Calculated properties

## Si–N bond cleavage in SiH₃–NHSiH₃ (cluster model of H-rich nitride or polysilazane) by HF in aqueous solution, 3 additional explicit water molecules, 1 M etchant, associative mechanism
ωB97M-V/SMD//B3LYP-D4 results
remark: this method missed its lab check; the change with temperature is unreliable; ωB97M-V's Si-N barriers are far below those from measured etch rates
ΔG‡ at 80 °C (maximum rise in G from the reactants or any prior minimum): 66.9 kJ mol⁻¹
log₁₀(k_TST/s⁻¹) per bond (80 °C, [etchant] = 1 M): 3.0

## neutral aqueous hydrolysis of SiH₂F-H at the Si–H bond, +3 explicit H2O, pure H2O, associative
ωB97M-V/SMD//B3LYP-D4 results
remark: this method missed its lab check; the change with temperature is unreliable
ΔG‡ at 80 °C (maximum rise in G from the reactants or any prior minimum): 80.9 kJ mol⁻¹
log₁₀(k_TST/s⁻¹) per bond (pure H₂O, 80 °C): 0.9
ΔG‡ at 160 °C (maximum rise in G from the reactants or any prior minimum): 91.4 kJ mol⁻¹
log₁₀(k_TST/s⁻¹) per bond (pure H₂O, 160 °C): 1.9

## Si-O bond breaking by H2O, with assistance from HF, in the water-solvated Si(OSiH₃)F₂-OSiH₃ cluster model of SiO₂, 3 additional explicit water molecules, 1 M etchant, associative mechanism
ωB97M-V/SMD//B3LYP-D4 results
remark: this method missed its lab check; the change with temperature is unreliable
ΔG‡ at 80 °C (maximum rise in G from the reactants or any prior minimum): 70.5 kJ mol⁻¹
log₁₀(k_TST/s⁻¹) per bond (80 °C, [etchant] = 1 M): 2.4

## wet-etch step in which aqueous OH⁻ breaks the Ge-Si bond of the SiGe cluster model GeH(SiH₃)₂-SiH₃, 1 M etchant, +3 explicit H2O, direct reaction, no adduct formed
ωB97M-V/SMD//B3LYP-D4 results
remark: this method missed its lab check; the change with temperature is unreliable; ωB97M-V's barriers for Ge and SiGe are far above those from measured etch rates
ΔG‡ at 80 °C (maximum rise in G from the reactants or any prior minimum): 137.1 kJ mol⁻¹
log₁₀(k_TST/s⁻¹) per bond (80 °C, [etchant] = 1 M): -7.4

## the aqueous cleavage of the Si-O bond of Si(CH3)3-OSi(OH)3 (a cluster model of a silylated oxide or low-k film) by H2SO4, 3 further explicit waters, etchant at 1 mol/L, its parts already together, direct path with no adduct
ωB97M-V/SMD//B3LYP-D4 results
remark: this method missed its lab check; the change with temperature is unreliable
ΔG‡ at 80 °C (maximum rise in G from the reactants or any prior minimum): 105.7 kJ mol⁻¹
common logarithm of the transition-state theory (TST) rate per bond per second with 1 molar pre-associated etchant at 80 °C: -2.8
ΔG‡ at 160 °C (maximum rise in G from the reactants or any prior minimum): 121.0 kJ mol⁻¹
common logarithm of the transition-state theory (TST) rate per bond per second with 1 molar pre-associated etchant at 160 °C: -1.6

## the aqueous cleavage of the Si-O bond of Si(OH)2F-OSi(OH)3 (a cluster model of SiO2) by OH⁻ with N(CH3)4⁺, 3 further explicit waters, etchant at 1 mol/L, its parts already together, associative path
ωB97M-V/SMD//B3LYP-D4 results
remark: this method missed its lab check; the change with temperature is unreliable
ΔG‡ at 80 °C (maximum rise in G from the reactants or any prior minimum): 43.9 kJ mol⁻¹
common logarithm of the transition-state theory (TST) rate per bond per second with 1 molar pre-associated etchant at 80 °C: 6.4

## aqueous-phase HF attack on a Ge(GeH₃)₂(OH)–H cluster representing germanium with cleavage of the Ge–H bond, 1 M etchant, +3 explicit H2O, direct reaction, no adduct formed
ωB97M-V/SMD//B3LYP-D4 results
remark: this method missed its lab check; the change with temperature is unreliable; ωB97M-V's barriers for Ge and SiGe are far above those from measured etch rates
ΔG‡ at 80 °C (maximum rise in G from the reactants or any prior minimum): 136.2 kJ mol⁻¹
log₁₀(k_TST/s⁻¹) per bond (80 °C, [etchant] = 1 M): -7.3

## aqueous-phase oxidation of SiH(GeH₃)(SiH₃)-GeH₃ (a cluster representing SiGe) at the Si-Ge bond by the HO₂⁻ ion, explicit solvation by 3 extra waters, 1 molar etchant, oxidation in more than one elementary step
ωB97M-V/SMD//B3LYP-D4 results
remark: this method missed its lab check; the change with temperature is unreliable; ωB97M-V's barriers for Ge and SiGe are far above those from measured etch rates
ΔG‡ at 80 °C (maximum rise in G from the reactants or any prior minimum): 62.2 kJ mol⁻¹
log₁₀(k_TST/s⁻¹) per bond (80 °C, [etchant] = 1 M): 3.7

## Si–O bond cleavage in Si(OSiH₃)₃-OH (SiO₂ cluster model) by HF with H₃PO₄ in aqueous solution, associative mechanism, 3 additional explicit waters, preformed etchant complex at 1 mol/L
ωB97M-V/SMD//B3LYP-D4 results
remark: this method missed its lab check; the change with temperature is unreliable
ΔG‡ at 80 °C (maximum rise in G from the reactants or any prior minimum): 66.5 kJ mol⁻¹
common logarithm of the transition-state theory (TST) rate per bond per second with 1 molar pre-associated etchant at 80 °C: 3.0
ΔG‡ at 160 °C (maximum rise in G from the reactants or any prior minimum): 84.0 kJ mol⁻¹
common logarithm of the transition-state theory (TST) rate per bond per second with 1 molar pre-associated etchant at 160 °C: 2.8

## oxidation of the Si–Si bond in the silicon cluster model SiH(SiH₃)₂-SiH₃ by ClO⁻ in aqueous solution, 3 additional explicit water molecules, 1 M etchant, single-step oxidation
ωB97M-V/SMD//B3LYP-D4 results
remark: this method missed its lab check; the change with temperature is unreliable
ΔG‡ at 80 °C (maximum rise in G from the reactants or any prior minimum): 65.4 kJ mol⁻¹
log₁₀(k_TST/s⁻¹) per bond (80 °C, [etchant] = 1 M): 3.2

## the aqueous cleavage of the Si-O bond of SiF3-OSiH3 (a cluster model of SiO2) by HF, 3 further explicit waters, etchant at 1 mol/L, associative path
ωB97M-V/SMD//B3LYP-D4 results
remark: this method missed its lab check; the change with temperature is unreliable
ΔG‡ at 80 °C (maximum rise in G from the reactants or any prior minimum): 43.7 kJ mol⁻¹
log₁₀(k_TST/s⁻¹) per bond (80 °C, [etchant] = 1 M): 6.4

## the aqueous oxidation of the Si-Ge bond of Si(OSiH3)2(GeH3)-GeH3 (a cluster model of SiGe under its native oxide) by HO2⁻, 3 further explicit waters, etchant at 1 mol/L, multistep oxidation
ωB97M-V/SMD//B3LYP-D4 results
remark: this method missed its lab check; the change with temperature is unreliable; rough, as its top isn't a saddle; ωB97M-V's barriers for Ge and SiGe are far above those from measured etch rates
ΔG‡ at 80 °C (maximum rise in G from the reactants or any prior minimum): 43.9 kJ mol⁻¹
log₁₀(k_TST/s⁻¹) per bond (80 °C, [etchant] = 1 M): 6.4

## aqueous cleavage of the Si-O bond of SiH(OSiH3)2-OSiH3 (a cluster model of hydrogen silsesquioxane) by acid hydrolysis with H3O⁺, 3 additional explicit water molecules, 1 M etchant, associative mechanism
ωB97M-V/SMD//B3LYP-D4 results
remark: this method missed its lab check; the change with temperature is unreliable; probably too high, as the hydronium must stay beside the bond
ΔG‡ at 80 °C (maximum rise in G from the reactants or any prior minimum): 101.7 kJ mol⁻¹
log₁₀(k_TST/s⁻¹) per bond (80 °C, [etchant] = 1 M): -2.2
ΔG‡ at 160 °C (maximum rise in G from the reactants or any prior minimum): 118.6 kJ mol⁻¹
log₁₀(k_TST/s⁻¹) per bond (160 °C, [etchant] = 1 M): -1.3

## the aqueous cleavage of the Si-O bond of SiH(OSiH3)2-OSiH3 (a cluster model of hydrogen silsesquioxane) by H3PO4, 3 further explicit waters, etchant at 1 mol/L, associative path
ωB97M-V/SMD//B3LYP-D4 results
remark: this method missed its lab check; the change with temperature is unreliable
ΔG‡ at 80 °C (maximum rise in G from the reactants or any prior minimum): 89.6 kJ mol⁻¹
log₁₀(k_TST/s⁻¹) per bond (80 °C, [etchant] = 1 M): -0.4
ΔG‡ at 160 °C (maximum rise in G from the reactants or any prior minimum): 107.9 kJ mol⁻¹
log₁₀(k_TST/s⁻¹) per bond (160 °C, [etchant] = 1 M): -0.1

## cleavage of the Si–Si bond in the Si cluster model SiH₂(OH)-Si(OH)₃ by HF in water, 3 additional explicit water molecules, 1 M etchant, associative mechanism
ωB97M-V/SMD//B3LYP-D4 results
remark: this method missed its lab check; the change with temperature is unreliable
ΔG‡(80 °C, largest rise from reactants or any earlier minimum, incl. off-path): 93.3 kJ mol⁻¹
log₁₀(k_TST/s⁻¹) per bond (80 °C, [etchant] = 1 M): -0.9

## Al(OH)₂(H₂O)–OAl(OH)₂(H₂O) + H2O (aqueous Al–O cleavage, Al₂O₃ cluster model), hydrolysis in pure water, 3 additional explicit water molecules
ωB97M-V/SMD//B3LYP-D4 results
remark: this method missed its lab check; the change with temperature is unreliable; the metal has fewer neighbors than in many solids, so may react far more easily than its film; the metal may hold too few waters; ωB97M-V's barriers on metals are below measured ones; forms with a further bridge, which can be much lower, were left out
ΔG‡ at 80 °C (maximum rise in G from the reactants or any prior minimum): 36.9 kJ mol⁻¹
log₁₀(k_TST/s⁻¹) per bond (pure H₂O, 80 °C): 7.4
ΔG‡ at 160 °C (maximum rise in G from the reactants or any prior minimum): 51.1 kJ mol⁻¹
log₁₀(k_TST/s⁻¹) per bond (pure H₂O, 160 °C): 6.8